Q: What does r2SCAN+rVV10 give for C11H9ClN2O4 in No. 2?
A: The Bader volume averaged over C sites is 9.6 Å^3, the Bader volume averaged over H sites is 6.0 Å^3, the Bader volume averaged over O sites is 15.4 Å^3, the Bader volume averaged over N sites is 7.1 Å^3 and the Bader volume averaged over Cl sites is 29.0 Å^3.

Q: What does r2SCAN+rVV10 give for C20H6F10N2 in P-1?
A: The Bader volume averaged over C sites is 8.7 Å^3, the Bader volume averaged over H sites is 5.9 Å^3, the Bader volume averaged over N sites is 15.8 Å^3 and the Bader volume averaged over F sites is 14.7 Å^3.

Task: estimate the DFT (r2SCAN) result for LuMn6Sn6 in No. 191.
Answer: Bader volume averaged over Lu sites 16.2 Å^3, Bader volume averaged over Mn sites 14.2 Å^3 and Bader volume averaged over Sn sites 24.4 Å^3

Task: estimate the DFT (r2SCAN) result for CaH4C4O6 in C2221.
Answer: Bader volume averaged over Ca sites 11.7 Å^3, Bader volume averaged over H sites 3.5 Å^3, Bader volume averaged over C sites 5.4 Å^3 and Bader volume averaged over O sites 14.8 Å^3

Task: estimate the DFT (r2SCAN) result for Ti2Mo3Si3 in No. 72.
Answer: Bader volume averaged over Ti sites 10.0 Å^3, Bader volume averaged over Mo sites 15.6 Å^3 and Bader volume averaged over Si sites 16.4 Å^3

Task: estimate the DFT (r2SCAN) result for Ca5AuZn2 in No. 140.
Answer: Bader volume averaged over Ca sites 17.8 Å^3, Bader volume averaged over Au sites 60.5 Å^3 and Bader volume averaged over Zn sites 39.2 Å^3

Task: estimate the DFT (r2SCAN) result for FrIn3 in No. 119.
Answer: Bader volume averaged over Fr sites 44.3 Å^3 and Bader volume averaged over In sites 33.9 Å^3

Task: estimate the r2SCAN+rVV10 result for Sr2IrP in No. 38.
Answer: Bader volume averaged over Sr sites 20.6 Å^3, Bader volume averaged over Ir sites 33.7 Å^3 and Bader volume averaged over P sites 28.1 Å^3

Task: estimate the DFT (r2SCAN) result for Zr2IrGa8 in No. 123.
Answer: Bader volume averaged over Zr sites 14.9 Å^3, Bader volume averaged over Ir sites 21.8 Å^3 and Bader volume averaged over Ga sites 17.0 Å^3

Q: What does DFT (r2SCAN) give for PdAu3Ga2 in C2/m?
A: The Bader volume averaged over Pd sites is 17.6 Å^3, the Bader volume averaged over Au sites is 18.9 Å^3 and the Bader volume averaged over Ga sites is 12.8 Å^3.

Task: estimate the DFT (r2SCAN) result for VNi15Al4 in No. 123.
Answer: Bader volume averaged over V sites 8.9 Å^3, Bader volume averaged over Ni sites 12.6 Å^3 and Bader volume averaged over Al sites 5.0 Å^3

Task: estimate the DFT (r2SCAN) result for ScTa2C2 in No. 15.
Answer: Bader volume averaged over Sc sites 10.0 Å^3, Bader volume averaged over Ta sites 16.0 Å^3 and Bader volume averaged over C sites 12.9 Å^3

Task: estimate the r2SCAN+rVV10 result for C10H10CoF6O5 in No. 2.
Answer: Bader volume averaged over Co sites 8.8 Å^3, Bader volume averaged over H sites 5.7 Å^3, Bader volume averaged over C sites 8.2 Å^3, Bader volume averaged over O sites 15.0 Å^3 and Bader volume averaged over F sites 15.3 Å^3

Task: estimate the r2SCAN+rVV10 result for Sr9Bi3N2 in P-3m1.
Answer: Bader volume averaged over Sr sites 22.3 Å^3, Bader volume averaged over Bi sites 61.1 Å^3 and Bader volume averaged over N sites 20.5 Å^3

Task: estimate the DFT (r2SCAN) result for BaCaAu2Ga2 in P-3m1.
Answer: Bader volume averaged over Ba sites 28.8 Å^3, Bader volume averaged over Ca sites 12.9 Å^3, Bader volume averaged over Au sites 31.5 Å^3 and Bader volume averaged over Ga sites 21.9 Å^3

Q: What does r2SCAN+U give for LiSr3MoO6 in No. 15?
A: The Bader volume averaged over Li sites is 3.5 Å^3, the Bader volume averaged over Sr sites is 16.4 Å^3, the Bader volume averaged over Mo sites is 9.1 Å^3 and the Bader volume averaged over O sites is 15.1 Å^3.

Q: What does r2SCAN+rVV10 give for Sr2YbI6 in No. 162?
A: The Bader volume averaged over Sr sites is 20.4 Å^3, the Bader volume averaged over Yb sites is 18.6 Å^3 and the Bader volume averaged over I sites is 54.7 Å^3.

Q: What does r2SCAN+rVV10 give for Y8BiSb3Te4 in R-3m?
A: The Bader volume averaged over Y sites is 17.1 Å^3, the Bader volume averaged over Bi sites is 42.8 Å^3, the Bader volume averaged over Sb sites is 41.8 Å^3 and the Bader volume averaged over Te sites is 41.6 Å^3.

Q: What does DFT (r2SCAN) give for Ni14IrGe in No. 38?
A: The Bader volume averaged over Ni sites is 10.6 Å^3, the Bader volume averaged over Ir sites is 15.8 Å^3 and the Bader volume averaged over Ge sites is 11.7 Å^3.

Task: estimate the DFT (r2SCAN) result for SrPr2Sc2O7 in No. 139.
Answer: Bader volume averaged over Sr sites 17.8 Å^3, Bader volume averaged over Pr sites 17.7 Å^3, Bader volume averaged over Sc sites 7.8 Å^3 and Bader volume averaged over O sites 14.3 Å^3

Q: What does r2SCAN+rVV10 give for BaMgTe2 in Pnma?
A: The Bader volume averaged over Ba sites is 29.1 Å^3, the Bader volume averaged over Mg sites is 7.4 Å^3 and the Bader volume averaged over Te sites is 51.2 Å^3.

Task: estimate the r2SCAN+rVV10 result for C11H10MoNO4Pt in No. 2.
Answer: Bader volume averaged over N sites 10.8 Å^3, Bader volume averaged over H sites 6.2 Å^3, Bader volume averaged over Mo sites 12.9 Å^3, Bader volume averaged over Pt sites 24.1 Å^3, Bader volume averaged over C sites 9.6 Å^3 and Bader volume averaged over O sites 18.5 Å^3

Task: estimate the DFT (r2SCAN) result for LaRh2Al9 in I41/amd.
Answer: Bader volume averaged over La sites 22.7 Å^3, Bader volume averaged over Rh sites 32.4 Å^3 and Bader volume averaged over Al sites 12.6 Å^3

Task: estimate the DFT (r2SCAN) result for Ca2Pt3ZnSi4 in No. 115.
Answer: Bader volume averaged over Ca sites 12.9 Å^3, Bader volume averaged over Pt sites 26.0 Å^3, Bader volume averaged over Zn sites 14.4 Å^3 and Bader volume averaged over Si sites 14.0 Å^3